Simulation summary

a shorted capacitor of wurtzite Al0.67Sc0.33N (0001) between Mo(110) electrodes, 8 cation planes thick, ordered alloy with zigzag chains of the rarer cation, bcc Mo strained to fit the film, abrupt single-domain model, with 1/3 N added for each outermost cation at its top interface, polarized away from the top interface by r2SCAN+rVV10 (remark: the same calculation in HSE06 missed its lab check; an electrode reconstructed) → Schottky barrier for electrons Φ_Bn (P away from the contact) 1.18 eV, φ_Bn at the interface where P points from the film into the electrode 1.42 eV, Schottky barrier for holes Φ_Bp (P away from the contact) 2.14 eV, p-type SBH (polarization into the interface) 1.90 eV
Re_6 adsorbed on pristine CoSi2(111) with an outermost Si-Co-Si trilayer, lowest form found, unreacted with the surface by RPBE (remark: the same calculation in r2SCAN+rVV10 missed its lab check; a much lower form counts as reacted only by a slightly stretched bond; rests on an intact structure that is metastable against reacting with the surface; the flat form isn't level) → energy per atom to break the cluster up completely into isolated adatoms on the surface -0.65 eV, per-atom energy with the bulk metal as zero 1.29 eV, average energy per atom needed to remove all atoms of the cluster from the surface to vacuum as free atoms 5.75 eV, energy required to break up into separate 4- and 2-atom clusters on the surface 1.06 eV, energy required to break up into separate 3- and 3-atom clusters on the surface 1.61 eV